Computed values

CdAg5In2 in I4/mmm was studied in vdW-DF-C09 (remark: doubtful: it includes the strain energy of another functional's geometry), where its Ag$_{3}$In–Cd$_{3}$In mixing energy (Pm$\bar{3}$m endmembers as reference) equals -8.283 meV atom⁻¹.